Calculated properties

diamond cubic Si [Fd-3m], interstitial Re, in its lowest form at each charge by HSE06 hybrid DFT => ΔE^f (q = 0, hydrostatic, ΔV/V_0 = -1.5%) 2 meV, ΔE^f (q = 0, hydrostatic, ΔV/V_0 = +1.5%) 0 meV, formation energy at -2% (001) biaxial strain relative to the unstrained crystal, q = 0 -12 meV, formation energy at +2% (001) biaxial strain relative to the unstrained crystal, q = 0 -7 meV, ΔE_f (q = 0) at -1% strain under uniaxial stress along [110] -4 meV, ΔE_f (q = 0) at +1% strain under uniaxial stress along [110] -4 meV
monoclinic HfO2 [P21/c], Al on Hf's site, in its lowest form at each charge by HSE06 hybrid DFT (remark: not checked against measurements) => E_f(strained) − E_f(unstrained) for q = -1 at E_F = E_VBM, hydrostatic ΔV/V_0 = -1.5% -76 meV, E_f(strained) − E_f(unstrained) for q = -1 at E_F = E_VBM, hydrostatic ΔV/V_0 = +1.5% 92 meV, strain-induced shift in formation energy under -2% in-plane biaxial strain on (001), q = -1, E_F = E_VBM -292 meV, strain-induced shift in formation energy under +2% in-plane biaxial strain on (001), q = -1, E_F = E_VBM 249 meV, ΔE_f (q = -1, E_F = E_VBM) at -1% strain under uniaxial stress along [100] 5 meV, ΔE_f (q = -1, E_F = E_VBM) at +1% strain under uniaxial stress along [100] 0 meV
4H-silicon carbide, tantalum interstitial defect, most stable geometry for each charge state by HSE06 hybrid DFT (remark: not checked against measurements) => E_f(strained) − E_f(unstrained) for q = +1 at E_F = E_VBM, hydrostatic ΔV/V_0 = -1.5% 400 meV, E_f(strained) − E_f(unstrained) for q = +1 at E_F = E_VBM, hydrostatic ΔV/V_0 = +1.5% -387 meV, strain-induced shift in formation energy under -2% in-plane biaxial strain on (001), q = +1, E_F = E_VBM 933 meV, ΔE_form (-1% strain, uniaxial stress ∥ [100], q = +1, E_F at VBM, most stable orientation) 231 meV, ΔE_form (+1% strain, uniaxial stress ∥ [100], q = +1, E_F at VBM, most stable orientation) -159 meV
alpha-alumina, oxygen vacancy, most stable geometry for each charge state by HSE06 hybrid DFT (remark: not checked against measurements) => E_f(strained) − E_f(unstrained) for q = +2 at E_F = E_VBM, hydrostatic ΔV/V_0 = -1.5% 93 meV, E_f(strained) − E_f(unstrained) for q = +2 at E_F = E_VBM, hydrostatic ΔV/V_0 = +1.5% -97 meV, strain-induced shift in formation energy under -2% in-plane biaxial strain on (001), q = +2, E_F = E_VBM 287 meV, strain-induced shift in formation energy under +2% in-plane biaxial strain on (001), q = +2, E_F = E_VBM 73 meV, ΔE_form (-1% strain, uniaxial stress ∥ [100], q = +2, E_F at VBM, most stable orientation) 51 meV, ΔE_form (+1% strain, uniaxial stress ∥ [100], q = +2, E_F at VBM, most stable orientation) 5 meV